Calculated properties

We ran DFT (PBE) on Li6NiCl8 (Fm-3m) and found that its largest local magnetic moment (spin contribution) is 1.471 μB.
When NiMnO$_{3}$ (R3, #146) is calculated with PBEsol+U, the largest local magnetic moment (spin contribution) is 2.997 μB. Measurements on NiMnO3 (R-3) find an ordered moment of 2.2 μB (for Mn, neutron diffraction).